| Crystal | Space group | Method | Ferroelectric switching barrier [meV atom⁻¹] |
|---|---|---|---|
| Lu3AlO6 | Cmc21 | r2SCAN+rVV10, an upper bound | 269.1 |